{"compound": "HfZrNb2Si8", "space_group": "Imm2", "method": "PBE", "remark": "doubtful: it includes the strain energy of another functional's geometry", "heat of formation [eV/atom]": -0.49}
{"compound": "Li4BN2Cl", "space_group": "P4/mmm", "method": "PET-OMat-S (machine-learned potential)", "heat of formation [eV/atom]": -0.93}
{"compound": "VCuI2F", "space_group": "C2/m", "method": "r2SCAN", "remark": "doubtful: it includes the strain energy of another functional's geometry", "heat of formation [eV/atom]": -1.05}
{"compound": "ordered KTa0.5Nb0.5O3", "space_group": "Fm-3m", "method": "WC", "heat of formation [eV/atom]": -2.66}
{"compound": "GaAlBN3", "space_group": "P3m1", "method": "PET-OMAD-S (machine-learned potential)", "heat of formation [eV/atom]": -0.84}
{"compound": "PbHgS2", "space_group": "R3m", "method": "MACE-MPA-0 (machine-learned potential)", "heat of formation [eV/atom]": -0.22}
{"compound": "paraelectric LiNbO3", "space_group": "R-3c", "method": "RPBE", "remark": "doubtful: it includes the strain energy of another functional's geometry", "heat of formation [eV/atom]": -2.44, "observed": "LiNbO3 (R3c): formation enthalpy -2.774 eV/atom"}
{"compound": "ZrSn3S8", "space_group": "R-3m", "method": "PBE", "heat of formation [eV/atom]": -0.62}
{"compound": "HgBe3S2Te2", "space_group": "P3m1", "method": "PBEsol", "heat of formation [eV/atom]": -0.45}
{"compound": "ordered ZnSe0.5Te0.5", "space_group": "P2", "method": "PBEsol", "heat of formation [eV/atom]": -0.38}
{"compound": "Sn4Si4C5Ge3", "space_group": "P3m1", "method": "vdW-DF-cx", "remark": "doubtful: it includes the strain energy of another functional's geometry", "heat of formation [eV/atom]": 0.52}
{"compound": "ScIn2Al3N6", "space_group": "P3m1", "method": "MACE-MPA-0 (machine-learned potential)", "heat of formation [eV/atom]": -0.87}
{"compound": "GeSnSe4", "space_group": "P-3m1", "method": "LDA", "remark": "doubtful: it includes the strain energy of another functional's geometry", "heat of formation [eV/atom]": -0.21}
{"compound": "CoAg", "space_group": "Cmmm", "method": "PBEsol", "heat of formation [eV/atom]": 0.54}
{"compound": "ThSi (thorium monosilicide)", "space_group": "P63/mmc", "system": "initial structure: wurtzite", "method": "optB88-vdW", "remark": "doubtful: it includes the strain energy of another functional's geometry", "heat of formation [eV/atom]": -0.19, "observed": "ThSi (Pnma): formation enthalpy -30.6 kcal/mol (298 K)"}
{"compound": "InAlBN3", "space_group": "P3m1", "method": "PBEsol", "heat of formation [eV/atom]": -0.42}
{"compound": "SrYIr4C4", "space_group": "F222", "method": "PBEsol", "heat of formation [eV/atom]": 0.12}
{"compound": "Ga3As2Sb", "space_group": "P3m1", "method": "r2SCAN", "heat of formation [eV/atom]": -0.35}
{"compound": "VSeO4", "space_group": "P21/c", "system": "spins ferromagnetic", "method": "PBEsol", "heat of formation [eV/atom]": -1.58}
{"compound": "Al3PAs2", "space_group": "P3m1", "method": "r2SCAN", "heat of formation [eV/atom]": -0.66}
{"compound": "KFeHf2O6", "space_group": "Amm2", "method": "PBEsol", "remark": "not the ground state", "heat of formation [eV/atom]": -2.54}
{"compound": "NbRuCo2", "space_group": "P4/mmm", "method": "PBE", "heat of formation [eV/atom]": -0.16}
{"compound": "V2Se5", "space_group": "Pbam", "method": "PET-OMat-S (machine-learned potential)", "heat of formation [eV/atom]": -0.29}
{"compound": "SrPbHf2O6", "space_group": "Pmm2", "method": "WC", "remark": "doubtful: it includes the strain energy of another functional's geometry", "heat of formation [eV/atom]": -2.97}
{"compound": "InAl2", "space_group": "P-3m1", "method": "PET-MAD-S 1.6 (machine-learned potential)", "heat of formation [eV/atom]": 0.15}
{"compound": "TaWMo2N4", "space_group": "P3m1", "method": "vdW-DF-C09", "remark": "doubtful: it includes the strain energy of another functional's geometry", "heat of formation [eV/atom]": -0.96}
{"compound": "MgBi2SnO6", "space_group": "Cm", "method": "PBEsol", "remark": "doubtful: it includes the strain energy of another functional's geometry", "heat of formation [eV/atom]": -1.70}
{"compound": "Li2BiSbF12", "space_group": "P-1", "method": "PET-MAD-S 1.6 (machine-learned potential)", "heat of formation [eV/atom]": -2.55}
{"compound": "Nb2O5 (niobium pentoxide)", "space_group": "I4/mmm", "method": "PBEsol", "heat of formation [eV/atom]": -2.56, "observed": "Nb2O5 (phase not stated): formation enthalpy -1899.5 kJ/mol (powder, 298.15 K)"}
{"compound": "BaSrHfPbO6", "space_group": "F-43m", "method": "MACE-MPA-0 (machine-learned potential)", "heat of formation [eV/atom]": -2.66}
{"compound": "NiFe", "space_group": "Pm-3m", "method": "LDA", "heat of formation [eV/atom]": 0.14}
{"compound": "ZnSiN2 (zinc silicon nitride)", "space_group": "P-6m2", "method": "PBE", "heat of formation [eV/atom]": 0.08}